Task: estimate the r2SCAN meta-GGA result for Na3Ag2In9 in Immm, #71.
Answer: shear modulus 16 GPa and Young's modulus 42 GPa

Q: What does r2SCAN meta-GGA give for LiNbO3-type ZnSnO3 in R3c?
A: The shear modulus is 85 GPa and the Young's modulus is 221.4 GPa.

Q: What does r2SCAN meta-GGA give for HfCrB4 in Cmmm, #65?
A: The shear modulus is 224 GPa and the Young's modulus is 521 GPa.

Task: estimate the r2SCAN+rVV10 result for shandite Ni3Sn2S2.
Answer: shear modulus 44 GPa and Young's modulus 113 GPa

Q: What does r2SCAN+rVV10 give for Cd2ZnSe2S in Imm2, #44?
A: The shear modulus is 19 GPa and the Young's modulus is 52 GPa.

Q: What does r2SCAN meta-GGA give for CaAu4Si2 in Cmmm?
A: The shear modulus is 26 GPa and the Young's modulus is 72 GPa.

Q: What does r2SCAN meta-GGA give for Fe3GaSi2 in P4/mmm, #123?
A: The shear modulus is 145 GPa and the Young's modulus is 364 GPa.

Task: estimate the r2SCAN+U result for Na2CoGeO4 in Pmn21, #31.
Answer: shear modulus 16 GPa and Young's modulus 45 GPa

Q: What does r2SCAN meta-GGA give for SrSc4O6 in Cmcm, #63?
A: The shear modulus is 86 GPa and the Young's modulus is 219 GPa.

Q: What does r2SCAN meta-GGA give for Fe3AlH in Pm-3m?
A: The shear modulus is 65 GPa and the Young's modulus is 171 GPa.

Task: estimate the r2SCAN meta-GGA result for Ti2MoAu in P4/mmm, #123.
Answer: shear modulus 46 GPa and Young's modulus 127 GPa

Task: estimate the r2SCAN meta-GGA result for ThTaC2 in Pnma, #62.
Answer: shear modulus 120 GPa and Young's modulus 302 GPa

Task: estimate the r2SCAN meta-GGA result for pyrochlore Bi2Sn2O7 in Fd-3m.
Answer: shear modulus 80 GPa and Young's modulus 208 GPa

Q: What does r2SCAN+U give for Mg3FeO4 in C2/m, #12?
A: The shear modulus is 113 GPa and the Young's modulus is 277 GPa.

Q: What does r2SCAN+rVV10 give for Ag2Ga2SeS3 in C2?
A: The shear modulus is 15 GPa and the Young's modulus is 43 GPa.

Q: What does r2SCAN+rVV10 give for ordered Hg0.5Zn0.5Se in R3m, #160?
A: The shear modulus is 19 GPa and the Young's modulus is 51 GPa.

Q: What does r2SCAN meta-GGA give for BaBe2Si2O7 in Pmn21?
A: The shear modulus is 70 GPa and the Young's modulus is 168 GPa.

Task: estimate the r2SCAN meta-GGA result for BaLaO in P4/nmm, #129.
Answer: shear modulus 13 GPa and Young's modulus 33 GPa

Task: estimate the r2SCAN meta-GGA result for Zr2BS in R-3m, #166.
Answer: shear modulus 102 GPa and Young's modulus 248 GPa

Q: What does r2SCAN meta-GGA give for Sc2Pt3Ga5 in Cmc21, #36?
A: The shear modulus is 36 GPa and the Young's modulus is 99 GPa.

Q: What does r2SCAN+U give for Bi2CdMnO6 in C2/c, #15?
A: The shear modulus is 50 GPa and the Young's modulus is 130 GPa.

Task: estimate the r2SCAN meta-GGA result for Mg2InCr3S8 in R-3m, #166.
Answer: shear modulus 34 GPa and Young's modulus 90 GPa

Q: What does r2SCAN meta-GGA give for LiNiBe4 in F-43m?
A: The shear modulus is 86 GPa and the Young's modulus is 207 GPa.

Q: What does r2SCAN meta-GGA give for Pd7InAs2 in I4/mmm, #139?
A: The shear modulus is 42 GPa and the Young's modulus is 114 GPa.

Task: estimate the r2SCAN meta-GGA result for La3SnO in Pm-3m, #221.
Answer: shear modulus 37 GPa and Young's modulus 95 GPa

Task: estimate the r2SCAN+rVV10 result for Ba4Sn2Bi5 in P2/m, #10.
Answer: shear modulus 17 GPa and Young's modulus 45 GPa

Q: What does r2SCAN meta-GGA give for Fe2Co3Ge in P-3m1, #164?
A: The shear modulus is 108 GPa and the Young's modulus is 274 GPa.

Q: What does r2SCAN meta-GGA give for Sc4GeN3 in P63/mmc, #194?
A: The shear modulus is 120 GPa and the Young's modulus is 289 GPa.

Task: estimate the r2SCAN meta-GGA result for wurtzite InN in P63mc.
Answer: shear modulus 57 GPa and Young's modulus 150 GPa

Task: estimate the r2SCAN meta-GGA result for Y2Zr2N3 in C2/m.
Answer: shear modulus 106 GPa and Young's modulus 260 GPa

Q: What does r2SCAN meta-GGA give for MoNi3 in Pmmn, #59?
A: The shear modulus is 98 GPa and the Young's modulus is 262 GPa.

Task: estimate the r2SCAN meta-GGA result for MnBe2 in P63/mmc, #194.
Answer: shear modulus 154 GPa and Young's modulus 309 GPa